Simulation summary

* HfTiS$_2$Se$_2$ (Pm), 2D sheet, 2-layer slab: rVV10 cleavage energy 0.42 J/m2